formula	space group	system	functional	remark	result
hydroxylated monoclinic HfO2(-111), with 2.3 terminal OH and 2.3 bridging OH per nm²	-	reaction O-Mg(C5H5)* + H2O → O-Mg(OH)* + CpH (co-reactant's ligand exchange; following O-H* + MgCp2 → O-Mg(C5H5)* + CpH; the grafted Mg is bonded to two O and one OH of the surface), 1.31 nm² cell	r2SCAN+rVV10	-	μ_after − μ_before for the surface in this step (per cell, outward component, without any gaseous product) 0.26 e Å
Br-doped In2O3 (Ia-3, 4.17% of O sites substituted, 1.9×10²¹ cm⁻³)	-	regularly spaced neutral dopants, constrained to the pristine r2SCAN cell, no SO coupling	DFT-r2SCAN	not checked against measurements	EF relative to the CB edge (undoped host, equal number of excess electrons, jellium countercharge) 1.702 eV
LaCl3 (10-10) surface	-	reaction La* + 3 Cl* + iPrOH(g) → La vacancy + LaCl2(OiPr)(g) + HCl(g) at a top La atom (originally bonded to 8 Cl), lateral cell area of 1.96 nm²	ωB97M-V//r2SCAN+rVV10	r2SCAN+rVV10 missed its lab check on which materials etch	overall ΔE per removed atom 5.84 eV
diamond cubic Si	-	Na(i)-Pt(Si) complex, global-minimum configuration found for each charge state	DFT-r2SCAN	the spin is unsure	Ω_rel at q = 0 13.1 Å³; biaxial strain coefficient of the defect formation energy ((001) plane, tensile positive), lowest value over all orientations, charge state 0 -214 meV/%; (dE_f/dε_∥)_max over orientations, (001) biaxial strain, tension positive, q = 0 -43 meV/%; dE_f/dε for uniaxial stress ∥ [110] (ε > 0 in tension, q = 0, min. over orientations) -134 meV/%; strain sensitivity of the defect formation energy under [110] uniaxial tensile stress, signed maximum over orientations (q = 0) -20 meV/%
Ga-substituted polar orthorhombic Hf0.5Zr0.5O2 with Ga on 12.5% of cation sites and 3.12% of the O sites vacant to compensate it	-	(111) thin film, 0% epitaxial strain, one Hf14Zr14Ga4O62 SQS supercell, lowest unconstrained path found for ferroelectric switching of 32 f.u.	DFT-PBEsol	not checked against measurements	energy barrier to polarisation reversal, ΔEb 69.5 meV per formula unit
homogeneous gas-phase step Ir(Me-amd)(CO)2 + H ⟶ Ir(CH3NC(CH3)NCH2)(CO)2 + H2, with Me-amd = N,N'-dimethylacetamidinate	-	Me-amd: N,N'-dimethylacetamidinate	ωB97X-D3(BJ)	-	C–H bond distance (reacting bond, first reactant) 1.10 Å; Mayer's bond order for the reacting carbon-hydrogen bond in the first-listed reactant 0.95; net charge on the Ir atom in reactant 1 by Hirshfeld partitioning 0.06 e; Hirshfeld atomic charge of the carbon at the reaction centre in the first reactant -0.07 e
tetragonal InAlP2	P-4m2, tetragonal	Re(In)	DFT-HSE06	spin-orbit coupling matters here, and is left out; less sure for a partly filled d or f shell	(0/+1) CTL above the VBM 0.78 eV; (0/+1) CTL below the CBM 1.49 eV; (-1/0) CTL above the VBM 1.91 eV; (-1/0) CTL below the CBM 0.36 eV
polar o-phase (Pca21) Hf0.5Zr0.5O2 (111) layer between two grounded Rh (111) contacts	-	6 cation planes thick, ordered alloy, fcc Rh strained to fit the film, abrupt single-domain model, polarization counted from cubic fluorite, with 1/2 O added and 1/2 H added for each outermost cation at its top interface, polarized toward the top interface, at the interface that the polarization points toward	r2SCAN+rVV10	not checked against measurements	signed distance from the film's outermost cation plane to its outermost oxygen atom (outward positive) 1.85 Å
CuAu-type InGaAs2	-	interstitial Au (Au(i)) diffusion, an ordered alloy, path: the lowest for long-range travel within one plane, charge +1	DFT-HSE06	a rival form or path lies close; not checked against measurements	ΔP_min, lowest principal value of the transition-state elastic dipole tensor less the orientational average of the ground-state one (P > 0 for expansion) -7.9 eV; intermediate principal component of the activation elastic dipole, saddle point minus orientation-averaged ground state (positive if it expands the crystal) -2.7 eV; highest principal value of the activation elastic dipole tensor (saddle point minus orientation-averaged ground state, positive for expansion) 3.1 eV
wurtzite AlN	P63mc, hexagonal	O(N)-Ca(Al) complex, global-minimum configuration found for each charge state	DFT-HSE06	not checked against measurements	(0/+1) CTL above the VBM 0.52 eV; d(ET − EV)/dp, +1/0 level -1 meV/GPa; pressure coefficient of the depth of the (+1/0) charge transition level below the conduction band edge 44 meV/GPa
non-crystalline Ga-Zn oxide of metal composition Ga:Zn = 1:2	-	O atom (bonded to 1 Ga and 3 Zn; 3.64 Å from the defect) at interstitial H (charge -1; as a hydroxyl; nearest metals Zn at 2.4 Å, Zn at 2.5 Å, Ga at 2.6 Å, Zn at 2.7 Å and Ga at 3.2 Å)	DFT-r2SCAN	not checked against measurements; a learned potential made the glass; the structure isn't a minimum in HSE06; metals trap two of the electrons, and in HSE06 such forms are almost never as stable as charge +1; includes a lasting rearrangement of the glass; without the cell's charged background, about 0.2 eV higher per unit of positive charge; with the core hole its sign may differ	O 1s binding energy shift in the initial-state approximation, relative to the O mean in the pristine film 0.14 eV; initial-state O 1s core-level shift (CLS) from the same atom's binding energy in the pristine structure -0.04 eV
clean rutile GeO2(110) surface	-	reaction Ge(HCOO)* + HCOOH(g) → Ge(HCOO)2* + H* (on O) at a top Ge atom (originally bonded to 5 O), lateral cell area of 1.43 nm²	HSE06-D3(BJ)//r2SCAN+rVV10	not checked against measurements; a state may be metastable; sensitive to the slab's thickness	ligand-uptake reaction energy 0.10 eV
hydroxylated α-Al2O3(0001), with 15.3 bridging OH per nm²	-	band of the Al-O stretch of OH bonded to two Al (mixed with the Al-O stretch of OH bonded to two Al and Ti; the lower in wavenumber of 2 such; one mode per cell) at the reacting site after the step O-SiMe3* + TiCl4 → O-TiCl3* + SiMe3Cl (earlier: SiMe3(NMe2) binds at O-H and loses NMe2 as HNMe2), 1.4 nm² cell	r2SCAN+rVV10	such values missed their lab check in r2SCAN+rVV10; the product may have lower forms; less sure, as it couples to atoms that were held	harmonic vibrational frequency 635 1/cm
bare TiN(100)	-	C atom (bonded to 2 F, and to N and Ti of the surface) of intact adsorbed CF2, coverage 0.86 per nm²	r2SCAN+rVV10	-	C–F bond length 1.45 Å; C(adsorbate)-N(surface) bond distance 1.38 Å; C(adsorbate)-Ti(surface) bond distance 2.12 Å; vertical distance above the highest heavy atom of the adsorbate-free surface 1.3 Å
p(2×2) asymmetric-dimer phase of clean Si0.5Ge0.5(100)	-	surface Ge atom (bonded to 3 Si, and to Pt of the adsorbate; 0.6 Å below the adsorbate-free surface's top heavy atom) beside reacted Pt(MeCp)Me3 (split into C8H13Pt (on Ge and Si) and CH3 (on Si)), at a coverage of 0.82/nm²	r2SCAN+rVV10	one random arrangement of the alloy; other products may be lower	smallest bond length d(Ge–Si) 2.41 Å; longest Ge–Si bond length 2.44 Å; distance from surface Ge to the bonded Pt atom of the adsorbate 2.41 Å
non-crystalline In-Zn oxide of metal composition In:Zn = 1:5	-	O atom (bonded to 1 In and 3 Zn; 3.33 Å from the defect) at interstitial H (charge -1; as H on metal; nearest metals Zn at 1.7 Å, Zn at 1.7 Å, Zn at 2.9 Å, Zn at 3.1 Å and Zn at 3.2 Å)	HSE06 on r2SCAN geometries	such values missed their lab check; a learned potential made the glass; usually not the lowest form at this charge	C_Q(¹⁷O) 4.70 MHz
amorphous In-Zn oxide (In:Zn = 1:2)	-	O atom (bonded to 3 In and 1 Zn; 3.76 Å from the defect) at interstitial H (charge +1; as a hydroxyl; nearest metals Zn at 2.3 Å, Zn at 2.4 Å, In at 2.5 Å, Zn at 2.5 Å and Zn at 2.6 Å)	HSE06 on r2SCAN geometries	such values missed their lab check; a learned potential made the glass	C_Q(¹⁷O) 2.94 MHz
4H-SiC	-	C-site vacancy neighboring a vanadium dopant on a Si site, 4H polytype, charge -2, spin 1/2, on the hexagonal site of C and the quasi-cubic site of Si, about Cs symmetry, nucleus: Si with 4 C at 1.85 to 1.90 Å, 2.99 Å from the atom with the most spin, mean of 2 alike	PBEsol on HSE06 geometries	-	atomic spin population (Voronoi partitioning) 0.008 electrons
SiH3CH3* dissociation to CH3* and SiH3* on the Si-terminated NbSi2(10-12) surface at a precoverage of 5.2 I nm⁻²	-	simulation cell of 1.53 nm² in the surface plane	rev-vdW-DF2	this method missed its lab check on clean surfaces' barriers; the layer rearranges into a higher form than its reference, and a lower one may exist; an adsorbed state may be short-lived; the surface itself rearranges; a lower path, on which other bonds change too, may exist	reverse barrier height, Eb,rev, from products at infinite separation on the surface 2.47 eV
bare Cu(100) surface	-	surface Cu atom (bonded to 8 Cu, and to O of the adsorbate; 0.1 Å above the adsorbate-free surface's top heavy atom; one of 3 alike) beside intact adsorbed MoO2Cl2, at a coverage of 0.99/nm²	PBEsol ΔSCF on r2SCAN+rVV10 geometries	its lab check passed, but had no case like this; at best metastable, as a reacted form is lower	Cu 2p3/2 binding energy (referenced to the Fermi level, calibrated to one measured line) 932.53 eV; Cu 2p3/2 BE shift from the substrate signal -0.28 eV
beta-Ga2O3	-	V(O)-In(Ga) complex, global-minimum configuration found for each charge state	DFT-r2SCAN	not checked against measurements	Ω_rel at q = 0 3.3 Å³; rate of change of formation energy with (001) in-plane biaxial tensile strain at charge 0 -6 meV/%; strain derivative of the defect formation energy under uniaxial tension along [100], charge state 0 -40 meV/%
the sublimation 1/3 Au3(C5HF6N2)3(s) → AuC5F6HN2(g) (C5HF6N2 has SMILES FC(F)(F)c1cc(C(F)(F)F)[n-]n1)	-	molecular crystal, space group P-1, 2 formula units per primitive cell	PBE0-D4//rev-vdW-DF2	the same calculation in rev-vdW-DF2 missed its lab check on differences between like compounds	static sublimation energy without vibrational contributions 313.9 kJ mol⁻¹; ΔH_sub(298 K) estimated as ΔE_static − 2RT 308.9 kJ mol⁻¹
clean cobalt (0001) surface	-	ordered monolayer of the phosphonic acid C11H26NO3P (R-PO(OH)2 → RPO3H* + ½ H2, R = 11-aminoundecyl), surface density 3.17 molecules per nm², 1 in each cell	BEEF-vdW on rev-vdW-DF2 geometries	not checked against measurements	ΔE_rxn per molecule (vs uncoated surface + gas, negative if favourable) -1.87 eV; surface work function prior to functionalisation 5.13 eV
alpha-cristobalite SiO2 (101) surface carrying 4.9 × 10¹⁴ single silanols/cm²	-	band of the antisymmetric Mo-Cl stretch of Cl bonded to Mo (one mode per cell) at the reacting site before the step O-MoCl4* + BEt3 → O-MoEtCl3* + BEt2Cl (earlier: MoCl5 binds at O-H and loses Cl as HCl), lateral cell size 1.6 nm²	r2SCAN+rVV10	-	avg. bond length (stretching bonds) 2.246 Å; longitudinal interatomic force constant (Cartesian IFC) of the bond 14.7 eV/Å²